At the r2SCAN level, Pb2CdSnTe4 [P4mm] (-2.4% biaxial strain in the (110) plane, other dimensions held) shows a wavenumber of the lowest-lying optical phonon at the Brillouin zone centre (negative if imaginary) of -42.67 cm^-1.
According to SCAN+rVV10, CdHgO2 [P63/mmc] has a computed bandgap energy of 0.76 eV.
According to r2SCAN, ordered GaP0.8Sb0.2 [I-4m2] has a conduction-band effective mass of 0.20 m₀.
According to PBEsol, bcc K (-1% biaxial strain in the (001) plane) has a basal-plane ρλ of 21.72 10⁻¹⁶ Ω m², a ρ_0λ along c of 21.82 10⁻¹⁶ Ω m², a strain energy E_s of 0.175 meV per atom and an avg. in-plane stress (+ = tension) of -0.029 GPa.
At the HSE06 level, GaLuRb2Cl6 [R-3] shows a computed bandgap energy of 4.87 eV.
According to BEEF-vdW, PtNb [P4/mmm] has an atomic volume of 16.5 Å³/atom.
According to PBEsol, ordered In0.5Al0.5Sb [P-4m2] (+1.6% biaxial strain in the (001) plane) (remark: without LO-TO splitting) has a highest-frequency Γ mode without LO–TO splitting of 308 cm^-1.
At the HSE06 level, SnCoCdSe4 [I-4] (remark: not the ground state) shows a hole effective mass m_h* harmonically averaged over directions of 0.354 m₀ and a largest on-site spin moment of 2.599 Bohr magnetons.
At the HSE06 level, RbLaSnBr6 [P312] (-1% biaxial strain in the (11-20) plane) shows a computed minimum direct energy gap of 4.282 eV.
At the r2SCAN level, Al3PAs2 [Imm2] (at 4 GPa) shows an atomic volume of 21.1 Å³/atom.
According to HSE06, Mg2SnGeAs4 [I-4] has a ΔE_f of -0.37 eV atom⁻¹.
At the r2SCAN level, 4H-SiC [P63mc] (-1.2% biaxial strain in the (0001) plane) shows a unit-cell parameter a of 3.040 Å, a lattice parameter c of 10.10 Å, a mass per unit volume of 3.297 g cm⁻³, a mean nearest-neighbour distance of 1.867 Å, a shortest C nearest-neighbour distance of 1.866 Å and a longest C bond length in the first coordination shell of 1.891 Å. Experimentally, unstrained SiC (4-layer polytype, P63mc) has a density of 3.21 g/cm³ (ceramic, sintered, mixed 4H/6H, powder with 0.6 wt% O). Experimentally, unstrained SiC (4H, P63mc) has a = 3.08 Å (may contain about 1 at% Al, X-ray diffraction).
At the HSE06 level, Pb3GeS4 [R-3m] shows a ΔE_f of -0.44 eV atom⁻¹.
At the PBEsol level, InY5 [P4/mmm] shows an average DOS within approximately ±0.2 eV of the Fermi level of 1.268 states/eV per atom, a VRH shear modulus G of 26.51 GPa, a Young's modulus E in the Hill approximation of 66.92 GPa, a C11 of 79.29 GPa, a C12 of 19.78 GPa and a C13 of 39.90 GPa.
At the r2SCAN+rVV10 level, GeSb2S2Te2 [R3m] (+2.4% shear strain between [11-20] and [0001]) shows a computed bandgap energy of 0.00 eV.
According to r2SCAN+D3(BJ), PtLaI [P-3m1] has an atomic volume of 32.4 Å³/atom.
According to HISS, Cd4SnS3Se2 [Imm2] (on the lattice of Pb4SnS3Se2) (remark: doubtful) has a computed minimum direct energy gap of 2.069 eV.
At the PBEsol level, TiWSi [Pmmn] shows an intrinsic resistivity at 300 K of 58.0 μΩ·cm.
At the MACE-MPA-0 (machine-learned potential) level, CdHg3Sn4Se4 [P3m1] (remark: doubtful: it relaxed to a cell whose proportions differ from the given one's by over 8%) shows an atomic volume of 30.0 Å³/atom.
At the PET-OMat-S (machine-learned potential) level, Au2EuSrP2 [Imm2] shows a wavenumber of the lowest-lying optical phonon at the Brillouin zone centre (negative if imaginary) of 51.83 cm^-1.
At the rVV10 level, W3MoS3Se5 [P3m1] (-1% biaxial strain in the (0001) plane) shows a wavenumber of the lowest-lying optical phonon at the Brillouin zone centre (negative if imaginary) of 15.63 cm^-1.
At the r2SCAN level, SnInSb [F-43m] (on the lattice of InSnBi) (remark: doubtful; without LO-TO splitting) shows a highest-frequency Γ mode without LO–TO splitting of 69 cm^-1.
According to PBEsol+DMFT, AlIr2VY [I-4m2] has a computed bandgap energy of 0.00 eV.
At the PBEsol level, NiSc2Mg2 [I4/mmm] (+2% biaxial strain in the (001) plane) shows an average DOS within approximately ±0.2 eV of the Fermi level of 0.551 states/eV per atom, a strain energy E_s of 4.859 meV per atom and an avg. in-plane stress (+ = tension) of 2.133 GPa.